Formula & Space group & Functional & Volume [Å³ per atom] \\
\hline
CsCrTiF6 & C2 & r2SCAN+U & 16.8 \\
Ca3B6O11(OH)2 & P-1 & r²SCAN & 9.4 \\
SrMgCu2Ge2 & P-3m1 & r²SCAN & 19.0 \\
Y2CoRhGa & Imm2 & r²SCAN & 19.3 \\
K2CdI2F2 & I4/mmm & r2SCAN+rVV10 & 26.1 \\
PaNp2O6 & Immm & r²SCAN & 13.5 \\
SrMo6Te6 & P-6 & r2SCAN+rVV10 & 26.2 \\
AgSe2 & Pa-3 & r²SCAN & 23.1 \\
LaPdZn3 & Cmcm & r²SCAN & 19.4 \\
Zr2IrAs & P21/m & r²SCAN & 19.1 \\
La3GeN & Pm-3m & r2SCAN+rVV10 & 25.1 \\
YAcO2Se & P4mm & r²SCAN & 22.7 \\